Calculated properties

When the uncharged aqueous species [Mg(C₂H₆O₇P₂)(H₂O)₄] (octahedral, singlet, ligand bound by 2 phosphoryl O, protonated at alcohol O and phosphoryl O ×2; ligand, in any protonation state: 1-hydroxyethane-1,1-diphosphonate) is calculated with B3LYP-D4/C-PCM with no outer waters, the bond length r(O-H) at the H bearing the most positive charge is 0.970 angstrom, the zero-point energy is 542.2 kJ/mol and the magnesium coordination number (CN) is 6. We ran B3LYP-D4/C-PCM with no outer waters on [CoF₄(H₂O)₂]- (solvent: water) (octahedral, singlet) and found that its bond length r(O-H) at the H bearing the most positive charge is 0.974 angstrom, its zero-point energy is 155.6 kJ/mol and its cobalt coordination number (CN) is 6. We ran B3LYP-D4/C-PCM with no outer waters on the aqueous [Ru(C₃H₆NO₂)(H₂O)₄]²⁺ ion (octahedral, doublet, ligand bound by 1 amine N and 1 carboxyl O; ligand, in any protonation state: L-alaninate) and found that its bond length r(O-H) at the H bearing the most positive charge is 0.974 angstrom, its zero-point energy is 531.7 kJ/mol and its ruthenium coordination number (CN) is 6. When the uncharged aqueous species [Ca(HPO₄)(H₂O)₇] (dodecahedral, singlet, ligand bound by 1 phosphoryl O, protonated at phosphoryl O; ligand, in any protonation state: phosphate) is calculated with B3LYP-D4/C-PCM with no outer waters, the bond length r(O-H) at the H bearing the most positive charge is 0.969 angstrom, the zero-point energy is 513.9 kJ/mol and the calcium coordination number (CN) is 8. When [Ru(OH)₄(H₂O)₂]- (solvent: water) (octahedral, doublet) is calculated with B3LYP-D4/C-PCM with no outer waters, the bond length r(O-H) at the H bearing the most positive charge is 0.972 angstrom, the zero-point energy is 265.1 kJ/mol and the ruthenium coordination number (CN) is 6. When aqueous [FeCl3(H2O)3] (distorted octahedral, sextet) is calculated with B3LYP-D4/C-PCM with no outer waters, the bond length r(O-H) at the H bearing the most positive charge is 0.972 angstrom, the zero-point energy is 201.9 kJ/mol and the iron coordination number (CN) is 6. We ran B3LYP-D4/C-PCM with no outer waters on the aqueous [RuI(H₂O)₅]²⁺ ion (octahedral, doublet) and found that its bond length r(O-H) at the H bearing the most positive charge is 0.974 angstrom, its zero-point energy is 339.8 kJ/mol and its ruthenium coordination number (CN) is 6. We ran B3LYP-D4/C-PCM with no outer waters on the aqueous [Ru(C₇H₆N₂)(OH)(H₂O)₄]²⁺ ion (octahedral, doublet, ligand bound by 1 ring N, protonated at ring N; ligand, in any protonation state: benzimidazole) and found that its bond length r(O-H) at the H bearing the most positive charge is 0.972 angstrom, its zero-point energy is 623.3 kJ/mol and its ruthenium coordination number (CN) is 6. We ran B3LYP-D4/C-PCM with no outer waters on aqueous [Cu(C2O4)(OH)]²⁻ (linear, singlet, ligand bound by 1 carboxyl O; ligand, in any protonation state: oxalate) and found that its bond length r(O-H) at the H bearing the most positive charge is 0.969 angstrom, its zero-point energy is 96.9 kJ/mol and its copper coordination number (CN) is 2. When HO₂(1−) (solvent: water) (singlet, protonated at O; ligand, in any protonation state: peroxide) is calculated with B3LYP-D4/C-PCM with no outer waters, the bond length r(O-H) at the H bearing the most positive charge is 0.971 angstrom and the zero-point energy is 34.9 kJ/mol. When aqueous [NbOCl(OH)4]²⁻ (distorted octahedral, singlet) is calculated with B3LYP-D4/C-PCM with no outer waters, the bond length r(O-H) at the H bearing the most positive charge is 0.970 angstrom, the zero-point energy is 141.7 kJ/mol and the niobium coordination number (CN) is 6. We ran B3LYP-D4/C-PCM with no outer waters on [Ni(C₆H₄O₂)₂(H₂O)₂]²⁻ dissolved in water (octahedral, triplet, ligand bound by 4 phenolic O; ligand, in any protonation state: catecholate) and found that its bond length r(O-H) at the H bearing the most positive charge is 0.971 angstrom, its zero-point energy is 577.3 kJ/mol and its nickel coordination number (CN) is 6. When [Co(H₂O)₆]3+ (solvent: water) (octahedral, singlet) is calculated with B3LYP-D4/C-PCM with no outer waters, the bond length r(O-H) at the H bearing the most positive charge is 0.976 angstrom, the zero-point energy is 414.8 kJ/mol, the harmonic Co–ligand symmetric stretching frequency is 479 cm-1 and the cobalt coordination number (CN) is 6. When the monocation [In(C₃H₂O₄)(H₂O)₄]⁺ in water solution (octahedral, singlet, ligand bound by 2 carboxyl O; ligand, in any protonation state: malonate) is calculated with B3LYP-D4/C-PCM with no outer waters, the bond length r(O-H) at the H bearing the most positive charge is 0.973 angstrom, the zero-point energy is 405.2 kJ/mol and the indium coordination number (CN) is 6. We ran B3LYP-D4/C-PCM with no outer waters on the uncharged aqueous species [WO(O₂)(OH)₂(H₂O)₂] (distorted pentagonal bipyramidal, singlet, ligand bound by 2 O; ligand, in any protonation state: peroxide) and found that its bond length r(O-H) at the H bearing the most positive charge is 0.974 angstrom, its zero-point energy is 223.1 kJ/mol and its tungsten coordination number (CN) is 7. When the monocation [LaCl(OH)(H₂O)₇]⁺ in water solution (capped square antiprismatic, singlet) is calculated with B3LYP-D4/C-PCM with no outer waters, the bond length r(O-H) at the H bearing the most positive charge is 0.970 angstrom, the zero-point energy is 469.1 kJ/mol and the lanthanum coordination number (CN) is 9. We ran B3LYP-D4/C-PCM with no outer waters on the uncharged aqueous species [B(C₆H₅O₂)(OH)₂] (trigonal planar, singlet, ligand bound by 1 phenolic O, protonated at phenolic O; ligand, in any protonation state: catecholate) and found that its bond length r(O-H) at the H bearing the most positive charge is 0.969 angstrom, its zero-point energy is 348.8 kJ/mol and its boron coordination number (CN) is 3. When aqueous [Bi(C3H4N2)(H2O)7]³⁺ (dodecahedral, singlet, ligand bound by 1 ring N, protonated at ring N; ligand, in any protonation state: imidazole) is calculated with B3LYP-D4/C-PCM with no outer waters, the bond length r(O-H) at the H bearing the most positive charge is 0.973 angstrom, the zero-point energy is 634.1 kJ/mol and the bismuth coordination number (CN) is 8. When the aqueous [In(NO₃)(H₂O)₅]²⁺ ion (octahedral, singlet, ligand bound by 1 O; ligand, in any protonation state: nitrate) is calculated with B3LYP-D4/C-PCM with no outer waters, the bond length r(O-H) at the H bearing the most positive charge is 0.974 angstrom, the zero-point energy is 367.3 kJ/mol and the indium coordination number (CN) is 6. We ran B3LYP-D4/C-PCM with no outer waters on the aqueous [Al(C₅H₇O₂)(H₂O)₄]²⁺ ion (octahedral, singlet, ligand bound by 2 carbonyl O; ligand, in any protonation state: acetylacetonate) and found that its bond length r(O-H) at the H bearing the most positive charge is 0.972 angstrom, its zero-point energy is 562.8 kJ/mol and its aluminum coordination number (CN) is 6. When [SnF₃(OH)₃]²⁻ dissolved in water (octahedral, singlet) is calculated with B3LYP-D4/C-PCM with no outer waters, the bond length r(O-H) at the H bearing the most positive charge is 0.969 angstrom, the zero-point energy is 113.2 kJ/mol and the tin coordination number (CN) is 6. When the aqueous [Ru(C₂H₃O₃)(H₂O)₄]²⁺ ion (octahedral, doublet, ligand bound by 1 alcohol OH and 1 carboxyl O, protonated at coordinated alcohol O; ligand, in any protonation state: glycolate) is calculated with B3LYP-D4/C-PCM with no outer waters, the bond length r(O-H) at the H bearing the most positive charge is 0.974 angstrom, the zero-point energy is 420.5 kJ/mol and the ruthenium coordination number (CN) is 6. We ran B3LYP-D4/C-PCM with no outer waters on [PtCl(OH)₅]²⁻ dissolved in water (octahedral, singlet) and found that its bond length r(O-H) at the H bearing the most positive charge is 0.971 angstrom, its zero-point energy is 175.9 kJ/mol and its platinum coordination number (CN) is 6. When the aqueous [Ru(NH₂OH)₂(OH)(H₂O)₃]²⁺ ion (octahedral, doublet, ligand bound by 2 amine N, protonated at O on N ×2; ligand, in any protonation state: hydroxylamine) is calculated with B3LYP-D4/C-PCM with no outer waters, the bond length r(O-H) at the H bearing the most positive charge is 0.972 angstrom, the zero-point energy is 467.4 kJ/mol and the ruthenium coordination number (CN) is 6.